DFT results

Task: estimate the r²SCAN+rVV10 result for the reaction Ti-O + NH3 → Ti-NH2 + H-O of one molecule with one Ti-O bond in vitreous SrTiO3 (at one 1.92 Å bond picked as typical, with the attacked Ti bonded to 5 O, and the leaving O to 3 Ti and 2 Sr at angles of 84°, 92°, 102° and 114° to the bond, before the molecule comes) (remark: a learned potential made the glass).
Answer: net Bader charge of the titanium atom under attack 2.20 e and Bader charge of the leaving oxygen -1.32 e

Q: What does DFT (r2SCAN) give for TiAl (P4/mmm) (L10 structure, in biaxial tension in (110), equal strains in the plane, free along its normal) (remark: past the first instability in r2SCAN)?
A: The volumetric strain under a biaxial strain of 18% is 28.9 %, the volumetric strain under a biaxial strain of 20% is 32.6 %, the volumetric strain under a biaxial strain of 22% is 36.4 %, the volumetric strain under a biaxial strain of 24% is 40.1 % and the volumetric strain under a biaxial strain of 26% is 43.5 %.